DFT results

Within PET-MAD-S 1.6 (machine-learned potential), AlAsGaSb (space group P3m1, No. 156) is found to have a Voigt–Reuss–Hill shear modulus of 32.46 GPa, a Hill-averaged Young's modulus of 81.66 GPa, a C11 of 99.41 GPa, a C12 of 36.12 GPa, a C13 of 27.35 GPa and a C33 of 127.0 GPa. B<sub>4</sub>In<sub>4</sub>N<sub>12</sub>ScY<sub>3</sub> (space group P3m1, No. 156) was studied in DFT (PBEsol), where its Voigt–Reuss–Hill shear modulus equals 48.08 GPa, its Hill-averaged Young's modulus equals 121.5 GPa, its C11 equals 196.9 GPa, its C12 equals 70.92 GPa and its C13 equals 51.48 GPa.